Computed values

| Crystal | Symmetry | Method | Result | experimental value |
|---|---|---|---|---|
| K1 Pt4 Si4 | I422, No. 97 | DFT (r2SCAN) | D_calc 9.50 g/cm^3; cohesive energy Ec 5.45 eV atom⁻¹; Fermi-level density of states 0.115 per eV per atom | K1 Pt4 Si4 (tetragonal, I4/mcm): density = 9.34 g/cm³ (directly measured, not X-ray density) |
| Ba2 I1 N1 | R-3m, No. 166 | r²SCAN+rVV10 | D_calc 5.52 g/cm^3; cohesive energy Ec 3.99 eV atom⁻¹ | - |
| Cd1 Hg2 S4 Zn1 | I-42m, No. 121 | r²SCAN+rVV10 | D_calc 6.19 g/cm^3; decomposition energy (negative if stable) 29 meV/atom; cohesive energy Ec 2.62 eV atom⁻¹ | - |
| SrAl2O4 | P21 | DFT (r2SCAN) | D_calc 3.56 g/cm^3; decomposition energy (negative if stable) -7 meV/atom; cohesive energy Ec 6.23 eV atom⁻¹ | - |